First-principles data

crystal & symmetry & system & functional & remark & result \\
\hline
aqueous cleavage of the Si-Si bond of SiH(NH2)2-SiH3 (a cluster model of silicon-rich nitride) by HF2⁻ & - & 3 added explicit waters, c(etchant) = 1 mol/L, along the associative path & LC-ωPBE-D3(BJ)/SMD//B3LYP-D4 & this method missed its lab check & reactant-complex free energy at 25 °C, referenced to the free reactants 32.0 kJ mol⁻¹; ΔG(INT1, adduct) at 25 °C relative to separated reactants -30.1 kJ mol⁻¹; Gibbs free energy change ΔG on going from the separated reactants to the second TS (Si–F bond formation) at 25 °C 34.4 kJ mol⁻¹; ΔG(separated reactants → adduct Int2) at 25 °C 3.1 kJ mol⁻¹; Gibbs energy of the third transition state relative to the separated reactants (Si-Si breaks, 25 °C) 41.8 kJ/mol; ΔG(isolated reactants → IM3) at 25 °C (bond broken and new group on the center in IM3) -5.2 kJ mol⁻¹ \\
H–Si(100)(2×1) with one Si–H bond per dimer atom & - & band of the antisymmetric C-H stretch of CH3 bonded to N (the lower in wavenumber of 2 such; 5 modes per cell) at the reacting site after the step Si-H* + Hf(NEtMe)4 → Si-Hf(NEtMe)3* + HNEtMe, supercell cross-section 1.2 nm² & r2SCAN+rVV10 & the product may have lower forms & intensity-weighted mean harmonic frequency 2995 cm⁻¹; band position with Morse anharmonic correction 2860 cm⁻¹; ν̃_harm with H replaced by ²H 2217 cm⁻¹ \\
β-molybdenum disilicide & P6222 & interstitial Li (Li_{i}), μ_i = μ_i(pure element) for every species & HSE06 & an unsure finite-size correction; a lower state may be missing; not checked against measurements & formation energy (E_F = E_g/2) 4.33 eV; stable charge state q at midgap E_F 1 e; defect formation energy ΔH_D,q (q = +1, E_F = E_V) 4.06 eV \\
intermetallic NbRh & P4/mmm & after r2SCAN structural relaxation & r2SCAN with spin–orbit coupling & the lattice has imaginary phonons at 295 K in one or more functionals & resistivity–mean free path product for transport along a, constant-λ approximation 5.88 ×10⁻¹⁶ Ω m²; product of bulk resistivity and electron mean free path for current along c, with constant mean free path 5.75 ×10⁻¹⁶ Ω m²; ratio λ/⟨σ⟩ of mean free path to direction-averaged conductivity (constant λ) 5.84 ×10⁻¹⁶ Ω m² \\
β-Si3N4(0001) with NH2 and NH coverages of 6.0 and 6.0 nm⁻² & - & band of the N-H stretch of hydrogen-bonded NH2 bonded to two Si (the lower in wavenumber of 2 such; one mode per cell) at the reacting site after the step N-H* + MoF6 → N-MoF5* + HF, supercell cross-section 1.5 nm² & r2SCAN+rVV10 & such values missed their lab check in r2SCAN+rVV10; the product may have lower forms; rough for a hydrogen-bonded group & band position with Morse anharmonic correction 2693 cm⁻¹ \\
w-ZnO:Ca with Ca at 25% of cation sites & - & (0001) film, in-plane biaxial strain -1%, a single quasi-random Zn36Ca12O48 configuration & r2SCAN+rVV10 & not checked against measurements & piezoelectric coupling coefficient k_t^2 18.2 % \\
trigonal yttrium oxyfluoride & - & Si dopant on an O site (SiO) & HSE06 & an unsure finite-size correction; the host's gap may be too narrow & (6+/2+) thermodynamic transition level above the valence band edge 3.98 eV; (6+/2+) thermodynamic transition level below the conduction band edge 2.65 eV \\
Ga-substituted perovskite SrHfO3 (1 Ga_Hf + 1 H_i per 8 f.u.) & - & stress-free P1 cell, most stable ordering found, pseudocubic frame with a ≤ b ≤ c & PBEsol on r2SCAN+rVV10 geometries & not checked against measurements & mean Born dynamical charge of strontium in the a direction 2.53 e; site-averaged b-axis Born effective charge of strontium 2.52 e; avg. Sr Born effective charge (BEC, cc component) 2.50 e; mean Born dynamical charge of hafnium in the a direction 5.64 e; site-averaged b-axis Born effective charge of hafnium 5.65 e; avg. Hf Born effective charge (BEC, cc component) 5.57 e \\
aqueous conversion of [TaO(C3H7NO2)(OH)3(H2O)] (octahedral, singlet, ligand bound by 1 carboxyl O, protonated at amine N) to [TaO(C3H6NO2)(OH)2(H2O)] (octahedral, singlet, ligand bound by 1 amine N and 1 carboxyl O) & - & balanced by liquid water; ligand, in any protonation state: L-alaninate & ωB97M-V/SMD//B3LYP-D4 with 12 explicit outer waters and a learned potential's vibrations & not checked against measurements; unsure by about 10 kJ/mol & Gibbs energy change under standard-state conditions at 25 °C 9.0 kJ mol⁻¹ \\
Be-doped 180° (010) domain wall (Be on the Hf site) in the polar orthorhombic Pca2_1 phase of Hf0.5Zr0.5O2 & - & for a defect in the -2 charge state at (0, 0, 0) of the nonpolar parent cell, one per 53 Å² of Pbca-like wall, tetragonal distortion inverted, polar layers in registry, cation layers alternating along c & r2SCAN+rVV10 & - & distance from Be to its nearest bonded neighbor at the lowest-energy domain-wall site 1.56 Å; Be Bader charge at the energetically favoured wall site 1.76 e; shortest beryllium bond in the energetically preferred domain 1.55 Å; Q_B(Be), lower-energy domain 1.76 e \\
cuprite copper(I) oxide & - & Zn dopant on a Cu site (ZnCu), charge-state-specific ground-state geometry & r2SCAN & the supercell may bias an open shell's anisotropy; not checked against measurements & min. slope of formation energy vs. (001) biaxial tensile strain across orientational variants of the defect, charge 0 -23 meV/%; (dE_f/dε_∥)_max over orientations, (001) biaxial strain, tension positive, q = 0 7 meV/%; dE_f/dε for uniaxial stress ∥ [110] (ε > 0 in tension, q = 0, min. over orientations) -14 meV/%; dE_f/dε for uniaxial stress ∥ [110] (ε > 0 in tension, q = 0, max. over orientations) 5 meV/% \\
tetragonal perovskite BTO & - & Rh dopant on a Ti site (RhTi) & r2SCAN with HSE06 band edges & the perfect host is probably unstable at 0 K; a charge may not be stable & ZPL (e⁻ capture at q = 0) 1.97 eV; reorganization energy for electron capture by the q = 0 defect 0.73 eV; mean phonon energy E_ph for capture of an electron by the 0 charge state 74 meV; Huang–Rhys factor S (lower bound, electron capture, q = 0) 9.8; classical barrier for nonradiative electron capture in the 0 charge state 0.52 eV; photoluminescence linewidth at 300 K for recombination of a conduction-band electron with the defect in charge state 0 0.58 eV \\
N vacancy close to the GaN(0001)/Al2O3 interface & - & 6.2 Å into the GaN from interface 2, the N face, (000-1), of GaN against Al2O3, total charge +2, reaction: H in the N vacancy → the vacancy + H on a nearby anion & r2SCAN & one path at one site in one model; the products have a lower arrangement; not checked against measurements & E_TS − E_FS 0.88 eV; energy of reaction (final minus initial state) 1.35 eV \\
a-InGaZnO4 obtained at a quenching rate of 3 K ps⁻¹ & - & Ga atom (with a share of the trapped electrons; neighbours O at 1.82, 1.91 and 1.92 Å; nearest metal Zn at 2.34 Å; 4.51 Å from the defect) at interstitial H (charge -1; as a hydroxyl; nearest metals Ga at 2.4 Å, Zn at 2.5 Å, Ga at 2.5 Å, Zn at 2.7 Å and Zn at 2.8 Å) & r2SCAN & not checked against measurements; a learned potential made the glass; it may ionize in a larger cell; metals trap two of the electrons, and in HSE06 such forms are almost never as stable as charge +1; includes a lasting rearrangement of the glass; without the cell's charged background, about 0.2 eV higher per unit of positive charge; with the core hole its sign may differ & initial-state Ga 1s binding energy relative to the average for gallium in the defect-free film -0.63 eV; Ga 1s BE shift (initial state only, same atom, defective minus pristine) -0.59 eV \\
N-doped 180° (010) domain wall (N on the O site) in the polar orthorhombic Pca2_1 phase of HfO2 & - & with the tetragonal pattern reversed and the polar layers in register, which is locally Pbca, at +1% biaxial strain across the polar axis, charge -1, defect at (0.25, 0.25, 0.25) of the non-polar parent's cell, 4-fold O site, one defect per 53 Å² of wall, wall moving with oxygen crossing the cation plane & LDA on r2SCAN+rVV10 geometries & not checked against measurements; uncorrected for its images' field, which can attract the wall & barrier to the wall stepping through the defect in the more favourable direction 0.884 eV; energy barrier for the DW to step through the point defect, hard direction of motion 0.886 eV; ΔE_barrier for the DW to pass the defect, overall, easier direction 0.947 eV; overall activation energy for the domain wall to cross the defect, harder direction 0.952 eV \\
intermetallic LaRhSn & P-62m & after r2SCAN structural relaxation & r2SCAN & - & ballistic conductance per unit area across the (0001) plane 0.414 ×10¹⁵ S/m²; ballistic conductance per unit area across the (10-10) plane 0.347 ×10¹⁵ S/m²; ballistic conductance per unit area across the (11-20) plane 0.350 ×10¹⁵ S/m²; ballistic conductance per unit area across the (10-11) plane 0.385 ×10¹⁵ S/m² \\